Calculated properties

DFT-LDA run on SnOS [P2_13], +3% uniaxial strain along [110], other dimensions held finished: ΔE vs. the undeformed cell = 5.211 meV per atom, uniaxial tensile stress (negative in compression) = 3.438 GPa